DFT results

trigonal Cd3Hg3SSe5 (space group No. 156)
functional: DFT (PBEsol)
G_Hill: 14.26 GPa
VRH Young's modulus: 39.24 GPa
elastic stiffness c11: 72.77 GPa
elastic stiffness c12: 46.08 GPa
elastic stiffness c13: 38.05 GPa
elastic stiffness c33: 83.56 GPa

tetragonal Fe4Ir2GaSn (space group No. 115)
functional: PET-OMat-S (machine-learned potential)
G_Hill: 54.99 GPa
VRH Young's modulus: 149.5 GPa
elastic stiffness c11: 281.1 GPa
elastic stiffness c12: 83.76 GPa
elastic stiffness c13: 165.4 GPa
elastic stiffness c33: 207.2 GPa

Sc4SiGeS2 (space group P2/m)
functional: MACE-MPA-0 (machine-learned potential)
G_Hill: 44.18 GPa
VRH Young's modulus: 110.0 GPa
ν (Hill average): 0.244
polycrystalline longitudinal sound velocity: 5.918 km/s
transverse sound velocity vt of the polycrystalline aggregate: 3.442 km/s
Debye temperature from elastic constants: 424.7 K

trigonal SrRuTeO6 (space group No. 163)
functional: MACE-MPA-0+D3(BJ) (machine-learned potential)
G_Hill: 37.98 GPa
VRH Young's modulus: 98.91 GPa
highest Gamma-point phonon wavenumber of the calculated cell: 599.7 cm^-1
configurational energy (P312 ordering taken as zero): -1.172 meV/atom
ν (Hill average): 0.302
polycrystalline longitudinal sound velocity: 5.048 km/s

Rh5Ni2 (space group I4/mmm)
functional: PET-OMat-S (machine-learned potential)
G_Hill: 120.9 GPa
VRH Young's modulus: 307.3 GPa
elastic stiffness c11: 401.0 GPa
elastic stiffness c12: 122.7 GPa
elastic stiffness c13: 171.4 GPa
elastic stiffness c33: 289.7 GPa

rhombohedral Ti2SSeTe2 (space group No. 160)
functional: r²SCAN+rVV10
G_Hill: 22.80 GPa
VRH Young's modulus: 56.71 GPa
elastic stiffness c11: 117.4 GPa
elastic stiffness c12: 37.16 GPa
elastic stiffness c13: 9.68 GPa

Ir7In (space group Fm-3m), on the lattice of Pt7In
functional: DFT (r2SCAN)
G_Hill: 139.3 GPa
VRH Young's modulus: 349.0 GPa
elastic stiffness c11: 382.4 GPa
elastic stiffness c12: 161.3 GPa
elastic stiffness c44: 162.6 GPa
ν (Hill average): 0.253

orthorhombic Zr3SiAs (space group No. 63)
functional: PET-OMat-S (machine-learned potential)
G_Hill: 38.73 GPa
VRH Young's modulus: 103.9 GPa
ν (Hill average): 0.341
polycrystalline longitudinal sound velocity: 5.198 km/s
transverse sound velocity vt of the polycrystalline aggregate: 2.554 km/s
Debye temperature from elastic constants: 309.1 K

ZnZrO3 (space group R3c)
functional: PET-OMat-S (machine-learned potential)
G_Hill: 61.52 GPa
VRH Young's modulus: 161.0 GPa
elastic stiffness c11: 243.4 GPa
elastic stiffness c12: 110.0 GPa
elastic stiffness c13: 89.18 GPa
elastic stiffness c33: 207.4 GPa

Mn2Rh3Ge (space group P63/mmc)
functional: PET-OMat-S (machine-learned potential)
remark: not the ground state
G_Hill: 53.58 GPa
VRH Young's modulus: 144.0 GPa
elastic stiffness c11: 243.6 GPa
elastic stiffness c12: 101.6 GPa
elastic stiffness c13: 100.8 GPa
elastic stiffness c33: 292.5 GPa

Rb2TlAuH6 (space group Fm-3m)
functional: PET-MAD-S 1.6 (machine-learned potential)
G_Hill: 20.39 GPa
VRH Young's modulus: 48.03 GPa
ν (Hill average): 0.178
polycrystalline longitudinal sound velocity: 2.854 km/s
transverse sound velocity vt of the polycrystalline aggregate: 1.786 km/s
Debye temperature from elastic constants: 237.4 K

monoclinic KLiPb2S3 (space group No. 8)
functional: DFT (PBEsol)
G_Hill: 7.21 GPa
VRH Young's modulus: 17.76 GPa
ν (Hill average): 0.232
polycrystalline longitudinal sound velocity: 2.181 km/s
transverse sound velocity vt of the polycrystalline aggregate: 1.289 km/s

monoclinic Cd7Al3 (space group No. 12)
functional: PET-MAD-S 1.6 (machine-learned potential)
G_Hill: 9.51 GPa
VRH Young's modulus: 27.18 GPa
ν (Hill average): 0.430
polycrystalline longitudinal sound velocity: 3.277 km/s
transverse sound velocity vt of the polycrystalline aggregate: 1.151 km/s
Debye temperature from elastic constants: 143.3 K

tetragonal Ba5Sn (space group No. 123), on the lattice of Ba5Ga
functional: DFT (r2SCAN)
G_Hill: 4.77 GPa
VRH Young's modulus: 12.62 GPa
elastic stiffness c11: 23.84 GPa
elastic stiffness c12: 2.90 GPa
elastic stiffness c13: 9.43 GPa
elastic stiffness c33: 16.57 GPa

La2IrO5 (space group I4/m)
functional: MACE-MPA-0 (machine-learned potential)
G_Hill: 46.59 GPa
VRH Young's modulus: 123.9 GPa
elastic stiffness c11: 201.3 GPa
elastic stiffness c12: 102.8 GPa
elastic stiffness c13: 79.66 GPa
elastic stiffness c33: 174.6 GPa

tetragonal Sc3RhCo2 (space group No. 139), I4/mmm order with 67% unlike pairs
functional: PET-OMat-S (machine-learned potential)
G_Hill: 54.52 GPa
VRH Young's modulus: 142.4 GPa
highest Gamma-point phonon wavenumber of the calculated cell: 294.3 cm^-1
configurational energy (P4/mmm ordering taken as zero): 7.500 meV/atom
ν (Hill average): 0.306
polycrystalline longitudinal sound velocity: 5.603 km/s

cubic gallium phosphide (space group No. 205)
functional: PET-OMAD-S (machine-learned potential)
G_Hill: 53.36 GPa
VRH Young's modulus: 129.7 GPa
elastic stiffness c11: 141.1 GPa
elastic stiffness c12: 43.38 GPa
elastic stiffness c44: 56.57 GPa
ν (Hill average): 0.215
measured: GaP (F-43m): shear modulus 56.5 GPa, Young's modulus 142 GPa, Poisson's ratio 0.31 (single crystal)

monoclinic Co3Pt3Cu (space group No. 8)
functional: PET-OMat-S (machine-learned potential)
G_Hill: 78.65 GPa
VRH Young's modulus: 206.7 GPa
ν (Hill average): 0.314
polycrystalline longitudinal sound velocity: 4.437 km/s
transverse sound velocity vt of the polycrystalline aggregate: 2.311 km/s
Debye temperature from elastic constants: 324.9 K

tetragonal UFe2P2 (space group No. 129)
functional: DFT (PBEsol)
G_Hill: 102.5 GPa
VRH Young's modulus: 267.9 GPa
elastic stiffness c11: 351.9 GPa
elastic stiffness c12: 152.2 GPa
elastic stiffness c13: 172.6 GPa
elastic stiffness c33: 387.4 GPa

hexagonal potassium hexafluorouranate(IV) (space group No. 189)
functional: SevenNet-0 (machine-learned potential)
G_Hill: 17.59 GPa
VRH Young's modulus: 46.46 GPa
ν (Hill average): 0.321
polycrystalline longitudinal sound velocity: 3.672 km/s
transverse sound velocity vt of the polycrystalline aggregate: 1.887 km/s
Debye temperature from elastic constants: 249.4 K

orthorhombic CaLaGaSn (space group No. 38)
functional: PET-MAD-S 1.6 (machine-learned potential)
G_Hill: 29.16 GPa
VRH Young's modulus: 73.53 GPa
ν (Hill average): 0.261
polycrystalline longitudinal sound velocity: 4.162 km/s
transverse sound velocity vt of the polycrystalline aggregate: 2.367 km/s
Debye temperature from elastic constants: 254.1 K

rhombohedral In3Ga2P2Bi3 (space group No. 160)
functional: PET-OMat-S (machine-learned potential)
G_Hill: 14.37 GPa
VRH Young's modulus: 38.25 GPa
elastic stiffness c11: 54.22 GPa
elastic stiffness c12: 26.09 GPa
elastic stiffness c13: 27.87 GPa
elastic stiffness c33: 69.50 GPa

tetragonal HgTaNi2 (space group No. 123)
functional: SevenNet-l3i5 (machine-learned potential)
G_Hill: 30.14 GPa
VRH Young's modulus: 84.05 GPa
elastic stiffness c11: 171.7 GPa
elastic stiffness c12: 145.7 GPa
elastic stiffness c13: 103.3 GPa
elastic stiffness c33: 157.9 GPa

tetragonal Ba2ZrGeO6 (space group No. 123)
functional: rigid-ion Morse (force field)
G_Hill: 101.9 GPa
VRH Young's modulus: 258.1 GPa
elastic stiffness c11: 343.7 GPa
elastic stiffness c12: 103.4 GPa
elastic stiffness c13: 113.3 GPa
elastic stiffness c33: 311.3 GPa